Calculated properties

thermal Ni ALD on Ni(111) with Cp2Ni dosed before N₂H₄, doses: 10 Pa for 2 s then 100 Pa for 10 s, with 5 s purges by a mean-field microkinetic model on rev-vdW-DF2 (worse than guessing on published processes) (remark: this model missed its lab check; the model has no sink for the precursor's carbon, so any that stays limits growth; saturation is unsure, as dense layers rebuild the surface; no growth of Ni, with solid C favoured; that may be false, as this functional puts deposition too far uphill) => net Ni growth per cycle (100 °C) 0.00 atoms/nm², net Ni growth per cycle (200 °C) 0.00 atoms/nm²
non-crystalline Ga-Zn oxide of metal composition Ga:Zn = 1:2, O atom (bonded to 1 Ga and 3 Zn; 3.66 Å from the defect) at an O vacancy with one H 3.9 Å away (charge -1; as H on metal; the missing O was bonded to 4 Zn; the metals nearest to the vacant site are Zn at 1.6 Å, Zn at 1.8 Å, Zn at 1.9 Å, Zn at 2.1 Å and Zn at 2.9 Å) by DFT (r2SCAN) (remark: such values missed their lab check; a learned potential made the glass; it may ionize in a larger cell; metals trap two of the electrons, and in HSE06 such forms are almost never as stable as charge +1) => quadrupole coupling C_Q of ¹⁷O -3.84 MHz, field-gradient asymmetry η 0.24
alpha-Al2O3 (space group R-3c), Ca on Al's site, charge +1, spin 1, about C1 symmetry, nucleus: O with 4 Al at 1.87 to 2.16 Å and 1 O at 2.14 Å, with the most spin, mean of 2 alike by r²SCAN on HSE06 geometries => quadrupole coupling eQVzz/h of ¹⁷O -6.95 MHz, net spin on the atom (in its Voronoi cell) 0.419 electrons
NbOI₂-type HfOCl₂ monolayer, relaxed from a polar initial structure by DFT (r2SCAN) (remark: not checked against measurements; it has no polar well) => valence band maximum relative to the vacuum above -7.395 eV, conduction band minimum relative to the vacuum above -4.357 eV
Mo(111) with one Mo atom 0.7 Å below the surface replaced by Rh by r²SCAN+rVV10 on rescaled rev-vdW-DF2 geometries (remark: the same calculation in rev-vdW-DF2 missed its lab check on pure metals) => substitution energy (Rh taken from solid Rh, Mo returned to solid Mo) -0.14 eV, segregation energy (from the like site 5.2 Å deep, negative if this site is favored) -0.85 eV
Zn on Hf's site near the interface of amorphous HfO2 on amorphous InGa3Zn2O8, 2.5 Å into the amorphous HfO2 from interface 2, at a site bonded to 6 O by hybrid DFT (HSE06) (remark: one site in one model; this method missed its lab check) => isotropic O-17 hyperfine coupling of the atom with the most spin (charge state -1) -53.1 MHz
clean m-HfO₂(1̄11), surface O atom (bonded to 2 Hf, and to Al of the adsorbate; level with the adsorbate-free surface's top heavy atom) beside intact adsorbed AlMe2(OiPr), surface coverage 0.76 nm⁻² by r²SCAN on r²SCAN+rVV10 geometries => Bader charge of O (ground state) -1.44 e, Bader charge of O (with the core hole, counting its charge) -0.85 e
HfZrO₄ (space group Pc), pair made of a N dopant on an O site and a Si dopant on a Hf site (N_O–Si_Hf), polar orthorhombic phase, Hf and Zr in alternate (001) planes, charge +2, spin 1/2, on the O site with 2 Hf and 2 Zr at a mean 2.19 Å, about C1 symmetry, nucleus: O with 1 N at 1.36 Å, 1 Zr at 2.15 Å and 1 Hf at 2.24 Å, 1.36 Å from the atom with the most spin by hybrid DFT (HSE06) => principal ¹⁷O hyperfine value (smallest in size) 12.2 MHz, principal ¹⁷O hyperfine value (middle in size) 15.6 MHz, principal ¹⁷O hyperfine value (largest in size) -98.1 MHz, core-polarization part of the isotropic ¹⁷O hyperfine coupling 29.8 MHz
Ga₃AlP₄ (space group P4̄3m), In dopant on a Ga site (In_Ga), atomically ordered alloy by DD-RSH-CAM => distance from the In atom to its nearest neighbour, P (charge 0) 2.49 Å, displacement of the In atom from the lattice site (charge 0) 0.00 Å
EtSH adsorbed on amorphous Si3N4 with 4.3 F and 4.3 NH per nm², molecularly adsorbed at 0.86 per nm² by r²SCAN+rVV10 (remark: one small patch, and a learned potential made the glass; the surface is metastable, as it has a lower form) => shortest hydrogen bond (N-H···S, from the surface's H to the acceptor) 2.56 Å
Mo₂C (space group Pbcn), Cr dopant on a Mo site (Cr_Mo), element-rich limits at μi = μi(pure element) or where a vacancy formation energy reaches zero, other compounds neglected by DFT (r2SCAN) (remark: not checked against measurements) => solution energy (Mo-rich, Cr from bulk Cr) 0.41 eV, solution energy (C-rich, Cr from bulk Cr) 0.15 eV
beta-Ga2O3 (space group C2/m), Sb on Ga's site, on the Ga site with 6 O neighbours at a mean 2.00 Å, net spin 1 μB at charge +1 and 0 μB at charge 0 by r²SCAN + one-dimensional multiphonon theory with HSE06 coupling (remark: one charge is never the lowest (negative U); the host also self-traps holes; other routes probably dominate; such values missed their lab check badly, and real capture can be far faster) => direct multiphonon capture cross-section at 300 K (hole capture at charge 0) 3.8e-21 cm²